{"compound": "potassium bismuth gold oxide (K₂BiAuO₄)", "space_group": "C2/m, no. 12", "method": "r²SCAN", "incompressibility [GPa]": 52}